DFT results

SrCa2PdN [P4/mmm] by DFT (r2SCAN) => R(450 nm) 38 %, R(550 nm) 37 %, R(633 nm) 36 %, R(650 nm) 35 %
YHfCu10 intermetallic [Pmmm, orthorhombic] by DFT (r2SCAN) => R(450 nm) 51 %, R(550 nm) 59 %, R(633 nm) 65 %, R(650 nm) 66 %
Ta5W4Ir intermetallic [P4/mmm, tetragonal] by DFT (r2SCAN) => R(450 nm) 50 %, R(550 nm) 55 %, R(633 nm) 60 %, R(650 nm) 61 %
CuRhO3 [Cmmm] by r²SCAN+U => R(450 nm) 27 %, R(550 nm) 30 %, R(633 nm) 28 %, R(650 nm) 28 %
Ni6InAs (nickel indium arsenide) [P4/mmm, tetragonal] by DFT (r2SCAN) => R(450 nm) 49 %, R(550 nm) 65 %, R(633 nm) 70 %, R(650 nm) 71 %
Sc3FeC4 [Immm] by DFT (r2SCAN) => R(450 nm) 39 %, R(550 nm) 45 %, R(633 nm) 46 %, R(650 nm) 46 %
Sc4GeSiN2 [P-6m2, hexagonal] by DFT (r2SCAN) => R(450 nm) 56 %, R(550 nm) 52 %, R(633 nm) 50 %, R(650 nm) 50 %
CuMn4S8 (copper manganese sulfide) [F-43m, cubic] by DFT (r2SCAN) => R(450 nm) 39 %, R(550 nm) 41 %, R(633 nm) 39 %, R(650 nm) 38 %
CaAuZn2Si (calcium gold zinc silicide) [I4mm, tetragonal] by DFT (r2SCAN) => R(450 nm) 56 %, R(550 nm) 52 %, R(633 nm) 46 %, R(650 nm) 44 %
MgMnCo2C (magnesium manganese cobalt carbide) [P4/mmm, tetragonal] by DFT (r2SCAN) => R(450 nm) 42 %, R(550 nm) 47 %, R(633 nm) 49 %, R(650 nm) 48 %
Mg6Ni7Al16 intermetallic [Fm-3m, cubic] by DFT (r2SCAN) => R(450 nm) 57 %, R(550 nm) 61 %, R(633 nm) 63 %, R(650 nm) 63 %
Hf2Rh9Sn intermetallic [P4/mmm, tetragonal] by DFT (r2SCAN) => R(450 nm) 56 %, R(550 nm) 55 %, R(633 nm) 69 %, R(650 nm) 70 %